Simulation summary

Sr3ScTa2O9 (space group P-3m1, trigonal), neutral antisite Sc on the Sr sublattice (site 1 of 2), calculated in a cell of 30 atoms; r²SCAN; mean outward shift of the defect site's first shell of neighbours: -0.030 Å; largest shift of a host atom: 0.061 Å
Hf2ZrS4Te2 (space group P-3m1, trigonal), neutral Te-site vacancy, calculated in a cell of 36 atoms; r²SCAN+D3(BJ); mean outward shift of the defect site's first shell of neighbours: -0.007 Å; largest shift of a host atom: 0.054 Å
CdHgZn6Te8 (space group Cm, monoclinic), neutral Te-site vacancy (site 2 of 8), calculated in a cell of 32 atoms; HSE06; mean outward shift of the defect site's first shell of neighbours: -0.037 Å; largest shift of a host atom: 1.319 Å
YbCuAl2 (space group C2/m, monoclinic), neutral antisite Al on the Yb sublattice (20-fold site), calculated in a cell of 36 atoms; PBEsol; mean outward shift of the defect site's first shell of neighbours: -0.080 Å; largest shift of a host atom: 0.414 Å
TiPtAl (space group P6_3/mmc, hexagonal), neutral Pt-site vacancy, calculated in a cell of 36 atoms; r²SCAN; mean outward shift of the defect site's first shell of neighbours: -0.014 Å; largest shift of a host atom: 0.308 Å
ordered Hf0.75Ti0.25N (space group Cmmm, orthorhombic), neutral Ti-site vacancy, calculated in a cell of 32 atoms; r²SCAN; mean outward shift of the defect site's first shell of neighbours: 0.100 Å; largest shift of a host atom: 0.125 Å
CeNiB4 (space group I4/mmm, tetragonal), neutral Ce-site vacancy (20-fold site), calculated in a cell of 24 atoms; r²SCAN; mean outward shift of the defect site's first shell of neighbours: -0.001 Å; largest shift of a host atom: 0.029 Å
GaAl5As5Sb (space group Pm), neutral Al vacancy (site 5 of 5), 48-atom cell; r²SCAN; mean outward shift of the defect site's first shell of neighbours: -0.267 Å; largest shift of a host atom: 0.708 Å
Ti3Sn (space group Pm-3n, cubic), neutral Ti-site vacancy, calculated in a cell of 32 atoms; r²SCAN; mean outward shift of the defect site's first shell of neighbours: 0.004 Å; largest shift of a host atom: 0.176 Å
Pb3CdSeTe3 (space group Pmmm, orthorhombic), neutral Pb-site vacancy (site 2 of 2), calculated in a cell of 32 atoms; r²SCAN; mean outward shift of the defect site's first shell of neighbours: 0.003 Å; largest shift of a host atom: 0.157 Å
V2CoAl (space group I4/mmm, tetragonal), neutral Al-site vacancy, calculated in a cell of 32 atoms; PBEsol; mean outward shift of the defect site's first shell of neighbours: -0.100 Å; largest shift of a host atom: 0.186 Å
La3Rh9P2 (space group P-3m1, trigonal), neutral La-site vacancy (site 2 of 2), calculated in a cell of 28 atoms; r²SCAN; mean outward shift of the defect site's first shell of neighbours: -0.042 Å; largest shift of a host atom: 0.135 Å
Y4Rh3Au (space group P4/mmm, tetragonal), neutral Y-site vacancy (14-fold site), calculated in a cell of 32 atoms; r²SCAN; mean outward shift of the defect site's first shell of neighbours: 0.006 Å; largest shift of a host atom: 0.357 Å
Mn5O8 (space group R-3m, rhombohedral), neutral Mn-site vacancy (site 2 of 3), calculated in a cell of 26 atoms; r²SCAN; mean outward shift of the defect site's first shell of neighbours: 0.087 Å; largest shift of a host atom: 0.124 Å
Cd4HgZn3Se8 (space group Cm), neutral Cd-on-Zn antisite (site 1 of 3), 32-atom cell; r²SCAN; mean outward shift of the defect site's first shell of neighbours: 0.145 Å; largest shift of a host atom: 0.191 Å
Ba2LaCo2TaO8 (space group P4/mmm), neutral Co vacancy, 28-atom cell; r²SCAN; mean outward shift of the defect site's first shell of neighbours: 0.197 Å; largest shift of a host atom: 0.291 Å